HSE06 on r2SCAN+rVV10 geometries gives wurtzite-type Al0.75Sc0.25N with zinc substituted on 2.08% and hafnium on 2.08% of the cation sites (cell and ions relaxed to zero stress, single Al34Sc12HfZnN48 SQS cell) (remark: this method missed its lab check) a theoretical band-gap energy (counting any defect levels) of 4.57 eV.
r2SCAN predicts that (Mg, W)-codoped AlN in the rocksalt structure (12.5% and 4.17% of cation sites, respectively) (cell and ions relaxed to zero stress, single Al40Mg6W2N48 SQS cell) (remark: the same calculation in HSE06 missed its lab check) has a theoretical band-gap energy (counting any defect levels) of 1.34 eV.
HSE06 predicts that tetragonal (P42/nmc) HfO2 with Tm on 6.25% of the cation sites and compensating vacancies on 1.56% of the O sites (stress-free, one quasi-random Hf30Tm2O63 cell) (remark: not checked against measurements; the tetragonal cell is distorted, and is tetragonal only on average; 4f levels left out) has a theoretical band-gap energy (counting any defect levels) of 6.04 eV.
HSE06 gives La-substituted HfO2 in the monoclinic P21/c structure (12.5% of cation sites, filled layer by layer in adjacent planes normal to the polar phase's c axis) with charge-balancing vacancies on 3.12% of the O sublattice (no external stress, supercell composition Hf28La4O62) (remark: not checked against measurements) a theoretical band-gap energy (counting any defect levels) of 5.66 eV.